Computed values

Formula  Symmetry  System  Method  Remark  Surface energy σ [J m-2]
LiAgSO4  I-4  (100) surface, 7.6 Å film  HSE06  -  0.3
Hf6GaBi2(10-10) surface  P-62m, #189  6.6 Å film  HSE12s  doubtful: it includes the strain energy of another functional's geometry  1.5